Simulation summary

Ta4N5 (space group I4/m), (100) surface, slab thickness = 10.2 Å; r²SCAN; ⟨dNN⟩ 2.046 Å; film thickness (nucleus to nucleus) 9.654 Å; separation of the closest pair of atoms 1.931 Å
Ti2NbHfC4 (space group P-1); MACE-MPA-0 (machine-learned potential); atomic volume 11.1 Å³ per atom
Pt6Y2Si (space group C2/m); vdW-DF3-opt1 (remark: doubtful: it includes the strain energy of another functional's geometry); ΔEf -1.07 eV atom⁻¹
ZrPd2O6 (space group P-31m), Ag substituting for Pd, 1 in 6; r²SCAN+D3(BJ)-ATM; total spin moment per cell 1 μ_B; max. atomic spin moment ms 0.404 μ_B
Pb2NaLiCl6 (space group R3); DD-RSH-CAM; computed energy band gap 5.74 eV
Ag3AsS4 (space group Pmn21), niobium dopant on a silver site (site 2 of 2), 1 out of 12; r²SCAN; unit cell dimension a 7.798 Å; lattice parameter b 7.052 Å; c lattice constant 6.701 Å; ⟨dNN⟩ (dopant site, 4-fold coordination) 2.314 Å; relative change in mean atomic volume 1.745 %
Ta7Nb5 (space group Cmmm), Ti substituting for Nb (site 3 of 3), 1 in 10; HSEsol; density of states within about 0.4 eV of the Fermi energy 1.150 states/eV per atom
CuZr4C2 (space group Cmcm), neutral interstitial boron, 28-atom simulation cell, with respect to the elemental phases; rev-vdW-DF2 (remark: doubtful: it includes the strain energy of another functional's geometry); defect formation energy 1.00 eV
Sn2Ni2ScLa (space group C2/m), neutral interstitial carbon, 24 atoms per supercell; HSE; density of states within about 0.4 eV of the Fermi energy 0.373 states/eV per atom
W2CrTeO12 (space group P1), neutral W vacancy (5-fold site), 32-atom cell; GGA-PBEsol; total spin moment per cell 6 μ_B; max. atomic spin moment ms 1.322 μ_B
La4Zn3Bi8 (space group Fmm2), neutral La interstitial, 30-atom cell; GGA-PBEsol; greatest distance moved by any host atom 0.486 Å
Zn2BeSe2Te (space group P3m1), (11-20) surface, slab thickness = 6.0 Å; r²SCAN+D3(BJ); electron affinity (EA) 3.66 eV
WNbGeSi3 (space group P4mm), neutral germanium monovacancy, 24-atom simulation cell, with respect to the elemental phases; HSE (remark: doubtful: it includes the strain energy of another functional's geometry); defect formation energy 3.07 eV
NbLi7O6 (space group R3), neutral lithium monovacancy (site 3 of 3), 28 atoms per supercell; GGA-PBEsol; total spin moment per cell 1 μ_B; max. atomic spin moment ms 0.141 μ_B
Cu4PbBa3Te8 (space group I4mm); GGA-PBEsol; density of states within about 0.4 eV of the Fermi energy 0.255 states/eV per atom
MgNi2Ga (space group P4/mmm), (110) surface, 6.2 Å film; HISS+SOC (remark: doubtful: it includes the strain energy of another functional's geometry); specific surface energy 1.38 J/m^2